According to r2SCAN+rVV10, barium calcium copper antimonide (BaCaCuSb2) [#36] has a formation energy per atom of -0.88 eV per atom.
According to r2SCAN meta-GGA, hafnium sulfide (HfS) [#109] has a r2SCAN band gap without spin-orbit coupling of 0.15 eV.
According to r2SCAN meta-GGA, lanthanum iridium silicide (LaIr3Si2) [#74] has an average volume per atom of 16.6 Å³/atom.
At the r2SCAN meta-GGA level, strontium bismuth oxide (Sr2Bi2O5) [#62] shows a B0 of 50 GPa.
At the r2SCAN meta-GGA level, La5ScIn6 intermetallic [#71] shows an average La Bader charge of 1.15 e, an average Sc Bader charge of 1.37 e and an average In Bader charge of -1.19 e.
According to r2SCAN meta-GGA, Mg4PdCu3 intermetallic [#123] has an unscreened Drude ħω_p of 8.03 eV, a lowest unscreened intraband plasma energy over electric-field directions of 7.91 eV, a lowest bulk plasmon energy of 11.95 eV, a plasmonic figure of merit −ε′/ε″ at 633 nm of 1.2, a total solar absorptance of an opaque surface of 18 % and a luminous transmittance of a 10 nm thick film of 29 %.
According to r2SCAN meta-GGA, yttrium tantalum oxide (YTa3O9) [#11] has a cohesive energy including spin-orbit coupling of 7.32 eV per atom.
According to r2SCAN+rVV10, HgAsP [#2] has an average atomic basin volume of mercury from Bader analysis of 26.6 Å³, an average atomic basin volume of arsenic from Bader analysis of 21.3 Å³ and an average atomic basin volume of phosphorus from Bader analysis of 20.0 Å³.
According to r2SCAN meta-GGA, zirconium titanium indium nitride (ZrTiInN) [#164] has a 450 nm reflectance of 52 %, a 550 nm reflectance of 55 %, a 633 nm reflectance of 55 % and a 650 nm reflectance of 56 %.
At the r2SCAN meta-GGA level, Ca2Au2In intermetallic [#71] shows an elastic tensor component C44 of 17.8 GPa, an elastic tensor component C55 of 29.4 GPa and an elastic tensor component C66 of 38.9 GPa.
According to r2SCAN+U, vanadium fluoride (VF3) [#15] has a magnetic moment on the vanadium atom of 1.54 Bohr magnetons.
According to HSE06 hybrid DFT, thallium uranium chloride (TlUCl5) [#15] has a calculated electronic band gap of 3.33 eV.
According to r2SCAN meta-GGA, Ta4ZnC3 [P63/mmc] has a density of states at the Fermi level with spin-orbit coupling of 0.09 per eV per atom and a cohesive energy including spin-orbit coupling of 7.40 eV per atom.
At the HSE06 hybrid DFT level, Sr2Al3O6F [#2] shows a calculated electronic band gap of 6.21 eV.
At the r2SCAN+U level, barium manganese iron fluoride (Ba7MnFe6F34) [#12] shows an EFG Vzz (Mn) of -6.59 ×10²¹ V/m², a η of the EFG at Mn of 0.20, a magnitude of CQ(Mn) of 52.6 MHz and a highest nuclear quadrupole resonance frequency of manganese of 15.7 MHz.
At the r2SCAN meta-GGA level, Zr2NiCu3Al2 [P3m1] shows a 4d-projected local density of states at the Fermi level per eV per zirconium atom of 0.65, a 3d-projected local density of states at the Fermi level per eV per nickel atom of 0.36, a 3d-projected local density of states at the Fermi level per eV per copper atom of 0.10 and a 3p-projected local density of states at the Fermi level per eV per aluminum atom of 0.28.
According to r2SCAN+U shifted to the HSE06 gap, KMn(SO4)2 [#12] has a refractive index at 589 nm for light polarized at 24° to a of 1.59, a refractive index (589 nm, 29° from c) of 1.79 and a n (λ = 589 nm, E at 20° to b) of 1.81.
At the r2SCAN meta-GGA level, Sc4InSnN [Cmcm] shows a 3d-projected local density of states at the Fermi level per eV per scandium atom of 0.16, a 5s-projected local density of states at the Fermi level per eV per indium atom of 0.002, a 5p-projected local density of states at the Fermi level per eV per indium atom of 0.034, a 5s-projected local density of states at the Fermi level per eV per tin atom of 0.001, a 5p-projected local density of states at the Fermi level per eV per tin atom of 0.015 and a 2p-projected local density of states at the Fermi level per eV per nitrogen atom of 0.002.
At the r2SCAN meta-GGA level, Pd4AgAu4 intermetallic [#139] shows an unscreened plasma frequency of 5.82 eV, an rms electron group velocity at EF of 6.88 ×10⁵ m/s, a ρ0 × λ of 11.4 ×10⁻¹⁶ Ω m², an ωp,min of 5.75 eV, a maximum Drude plasma frequency of 5.86 eV and a resistivity–mean free path product along the best axis of 11.4 ×10⁻¹⁶ Ω m².
At the r2SCAN+rVV10 level, NpPuBr5 [P21/m] shows an average Np Bader charge of 1.78 e, an average Pu Bader charge of 1.65 e and an average Br Bader charge of -0.68 e.
According to r2SCAN+U+rVV10, potassium manganese chromium chloride (KMnCrCl5) [#15] has a VB effective density of states at 300 K of 7.5e+20 cm⁻³, a splitting between the top valence band and the next same-spin band of 0.00 eV and an energy separation between the spin-up and spin-down valence-band maxima of 1.45 eV.
At the r2SCAN meta-GGA level, KZn13 [Fm-3c] shows a formation energy per atom of -0.10 eV per atom.
At the r2SCAN meta-GGA level, Hf3NiIr2ZnGa2 [Amm2] shows an electronic density of states at the Fermi level N(EF) of 0.64 per eV per atom.
According to r2SCAN+rVV10 shifted to the HSE06 gap, C4H8ClLiO2 [P212121] has a photon energy at which the direct absorption coefficient reaches 1 μm⁻¹ of 7.20 eV, a calculated absorption onset energy minus bandgap of 0.13 eV, a photon energy at which the direct absorption coefficient reaches 10 μm⁻¹ of 7.76 eV, an absorption coefficient at 589 nm from direct transitions of 0.00 per μm and an ideal solar cell efficiency η (thickness L = 0.5 μm, direct absorption) of 0.0 %.